{"formula": "RuRh2Co", "sg": "R-3m", "xc": "PBEsol", "elastic constant C12 [GPa]": 171.1, "elastic constant C13 [GPa]": 139.2, "elastic constant C33 [GPa]": 545.2, "elastic constant C44 [GPa]": 143.5, "largest spin moment on one atom [μB]": 1.716, "Poisson's ratio (Hill average)": 0.252}